Cu₄NiAgAl₆ in I4/mmm, tetragonal
functional: PET-OMat-S (machine-learned potential)
remark: doubtful: the cell and its end members may not have kept one structure
ΔE_mix vs. P4/mmm Cu₂NiAl₃ and P4/mmm Cu₂AgAl₃: 39.01 meV atom⁻¹